tetragonal Ag3MnSe4 [No. 121] | GGA-PBEsol | bulk modulus 61 GPa
trigonal CrMgRb2H6 [No. 164] | GGA-PBEsol | bulk modulus 20 GPa
orthorhombic In8Au3Pd2 [No. 65] | PET-OMat-S (machine-learned potential) | bulk modulus 68 GPa
monoclinic Sb2Se2S [No. 12] | rev-vdW-DF2 | bulk modulus 38 GPa
FrRbK2Br3Cl [Pm] | PET-MAD-S 1.6 (machine-learned potential) | bulk modulus 13 GPa
Mg3Zr4 [P63/m] | EAM (force field) | bulk modulus 94 GPa
CsRb3KNaAs2 [P3m1] | PET-OMat-S (machine-learned potential) | bulk modulus 11 GPa
monoclinic HgAuS [No. 12] | GGA-PBEsol | bulk modulus 36 GPa
tetragonal Cr3NAs [No. 140] | GGA-PBEsol (remark: doubtful) | bulk modulus 214 GPa
orthorhombic Pb2Sr2NaB3N6 [No. 69] | GGA-PBEsol | bulk modulus 81 GPa
Ca2SnTe3 [Immm] | PBE0 | bulk modulus 41 GPa
orthorhombic InCuSrSe3 [No. 63] | PET-OMat-S (machine-learned potential) | bulk modulus 44 GPa
tetragonal PtPdCaGe2 [No. 129] | PET-MAD-S 1.6 (machine-learned potential) | bulk modulus 92 GPa
monoclinic FeRh2Ti [No. 12] | GGA-PBEsol | bulk modulus 203 GPa
orthorhombic Cu3RhCo2Zr3Si6 [No. 22] | MACE-MPA-0 (machine-learned potential) | bulk modulus 161 GPa
tetragonal Mg2SeS [No. 115] | GGA-PBEsol | bulk modulus 53 GPa
tetragonal Al3CuRu [No. 107] | GGA-PBEsol | bulk modulus 154 GPa
triclinic IrScLu5O12 [No. 1] | MACE-MPA-0+D3(BJ) (machine-learned potential) | bulk modulus 159 GPa
bcc Ta | SevenNet-0 (machine-learned potential) | bulk modulus 198 GPa [observed: bulk modulus = 194.2 GPa (298 K, isothermal, ultrasonic)]
hexagonal InPd6Sb [No. 187] | GGA-PBEsol | bulk modulus 177 GPa
monoclinic BiIn2O5 [No. 15] | MACE-MPA-0 (machine-learned potential) | bulk modulus 121 GPa
tetragonal Ni3PtCo [No. 107] | EAM (force field) | bulk modulus 184 GPa
hexagonal AuAgCa2As2 [No. 187] | PET-MAD-S 1.6 (machine-learned potential) | bulk modulus 61 GPa
Y2O2BrI [P4mm] | MACE-MPA-0+D3(BJ) (machine-learned potential) (remark: doubtful: it relaxed to a cell whose proportions differ from the given one's by over 8%) | bulk modulus 56 GPa
tetragonal AgYLaMg [No. 99] | SevenNet-0 (machine-learned potential) | bulk modulus 42 GPa
monoclinic BiLuO4 [No. 15] | SevenNet-l3i5 (machine-learned potential) | bulk modulus 114 GPa
monoclinic CoTa2Si2 [No. 12] | SevenNet-0 (machine-learned potential) | bulk modulus 213 GPa
monoclinic Al2Te2S3 [No. 12] | r2SCAN+D3(BJ) | bulk modulus 22 GPa
trigonal Ga3In4BSb8 [No. 156] | PET-OMAD-S (machine-learned potential) | bulk modulus 47 GPa
Ga4Al2In2TeSe3S4 [Cm] | PET-OMat-S+D3(BJ) (machine-learned potential) | bulk modulus 32 GPa
HfCo4Ge6 [I-42m] | GGA-PBEsol | bulk modulus 157 GPa
monoclinic Lu4ScLa3S12 [No. 6] | PET-OMAD-S (machine-learned potential) | bulk modulus 58 GPa